DFT results

Task: estimate the TASK on r2SCAN+rVV10 geometries result for a shorted capacitor of tetragonal (P4mm) BaTiO3 (001) between SrO-ended SrRuO3(001) electrodes (17 cation planes thick, ending in TiO2, cubic perovskite SrRuO3 strained to fit the film, abrupt single-domain model, with Zr in place of all the outermost cations at its top interface, polarized toward the top interface) (remark: the same calculation in HSE06 missed its lab check).
Answer: electron Schottky barrier height with polarization pointing away from the interface 1.45 eV, n-type Schottky barrier with polarisation pointing towards the interface 0.83 eV, p-type Schottky barrier with polarisation pointing away from the interface 1.16 eV and EF − EV at the interface that the polarisation points towards 1.78 eV

Task: estimate the RPBE//r2SCAN+rVV10 result for the removal of one surface atom as H2O(g) on hydroxylated low-cristobalite SiO2(101) with 4.9 non-geminal silanols per nm², after 3.7 HCl per nm² have adsorbed (1.63 nm² cell) (remark: not checked against measurements; an upper bound).
Answer: E_rem, lowest value among the sites found, any ligands sourced from the surface 0.44 eV

Task: estimate the ωB97X-D3(BJ) result for gas-phase ligand exchange between SiCl4 and Al(C2H5)3 to form SiCl3CH2CH3 and Al(C2H5)2Cl.
Answer: Si-C distance (new bond, first product) 1.84 Å, first-product Mayer bond order for the newly created Si–C bond 1.13, first product's Hirshfeld charge on silicon 0.36 e, distance between the newly bonded Al and Cl atoms in the second product 2.11 Å, BO_Mayer(Al–Cl) of the new bond in product 2 1.14 and Hirshfeld atomic charge of Al in the second reaction product 0.56 e

Task: estimate the HSE06 ΔSCF on r2SCAN geometries result for an O atom (neighbours Zn at 1.95 Å (which has 3 O), Zn at 1.99 Å (4 O), In at 2.07 Å (4 O); 2.84 Å from the defect) at an O vacancy holding one H (charge +1; as H on metal; the missing O was bonded to 1 In, 1 Ga and 2 Zn; nearest metals Zn at 2.0 Å, Zn at 2.0 Å, Ga at 2.2 Å, In at 2.9 Å and Zn at 3.1 Å) in amorphous In-Ga-Zn oxide (In:Ga:Zn = 2:1:2) (remark: not checked against measurements; a learned potential made the glass; includes a lasting rearrangement of the glass; without the cell's charged background, about 0.2 eV higher per unit of positive charge).
Answer: ΔBE(O 1s) relative to the O mean in the defect-free film 0.34 eV

Task: estimate the harmonic transition-state theory on optB88-vdW//rev-vdW-DF2 result for the bond-breaking step HCOOH* → HCOO* + H* on fluorine-precovered molybdenum (110), 7.1 F nm⁻² (1.12 nm² cell) (remark: the same calculation in rev-vdW-DF2 missed its lab check on clean surfaces' barriers; the layer rearranges into a higher form than its reference, and a lower one may exist; any barrier to entering the layer is left out; further bonds break past the saddle).
Answer: decadic logarithm of the reactive sticking coefficient at 300 °C in the absence of blocking by the layer 0.0

Task: estimate the r2SCAN ΔSCF on r2SCAN+rVV10 geometries result for a surface Zn atom (bonded to 4 O; 1.3 Å below the adsorbate-free surface's top heavy atom; one of 3 alike) beside the adsorbed product of the step O-ZnEt* + O3 → O-Zn(CH2CH2-OOOH)* (earlier: ZnEt2 binds at O-H and loses Et as C2H6) on hydroxylated wurtzite ZnO(0001), with 5.6 bridging OH per nm² (coverage 0.92 per nm²) (remark: its lab check passed, but had no case like this; the slab has an unscreened polarization field; the slab's own field lowers the top's lines by roughly 0.2 eV against the substrate's; its calibration, in a metal, may not carry over; the product may have lower forms).
Answer: binding energy Eb of the zinc 2p3/2 level with respect to the vacuum level of the surface without adsorbates (calibrated to one measured line) 1024.39 eV

Task: estimate the B2GP-PLYP-D3(BJ)//ωB97X-D3(BJ) result for the gas-phase dissociative electron attachment e⁻ + ZrCl3(OPh) → ZrCl2(OPh)⁻ + Cl (remark: not checked against measurements).
Answer: reaction threshold energy from thermochemistry at 0 K 3.87 eV

Q: What does RPBE ΔSCF on r2SCAN+rVV10 geometries give for a Cl atom (bonded to 3 Pd of the surface) of the adsorbed product of the step MoO2Cl2 → MoO2Cl* + Cl* on bare Pd(111) (coverage 0.95 per nm²) (remark: not checked against measurements; the product may have lower forms)?
A: The Cl 2p3/2 binding energy shift relative to Cl bonded to Mo in gas-phase MoO2Cl2 (work function of the adsorbate-free surface added) is -3.29 eV.

Task: estimate the hybrid DFT (HSE06) result for intralayer C interstitial in free-standing monolayer 2H-MoTe2 (remark: such values missed their lab check).
Answer: transition level ε(2+/1+) measured from the VBM -0.10 eV, transition level ε(2+/1+) measured down from the CBM 1.67 eV, vacuum-referenced (+2/+1) charge transition level -5.31 eV, transition level ε(1+/0) measured from the VBM 0.23 eV, donor ionization energy (1+/0) 1.34 eV and vacuum-referenced (+1/0) charge transition level -4.99 eV

Q: What does r2SCAN+rVV10 give for F2 adsorbed on Si(100)-(2×1), with one OH and one H on each dimer, and every OH on the same side of the row (coverage 0.85 per nm², reacted: split into 2 × F (on Si), 1 F-F bond opened)?
A: The nonlocal dispersion contribution to the adsorption energy is -0.12 eV.

Task: estimate the ωB97M-V//ωB97X-D3(BJ) result for gaseous PdBr2⁺ (rearranged, cation of: palladium dibromide).
Answer: spin multiplicity of the ground state 2

Task: estimate the ωB97X-D3(BJ) result for the saddle point for the gas-phase MoO2Br2 + SiH2I2 → MoO2BrI + SiH2BrI ligand-exchange reaction (singlet path).
Answer: imaginary frequency magnitude 88 cm^-1 and net Hirshfeld charge on the first reactant moiety -0.05 e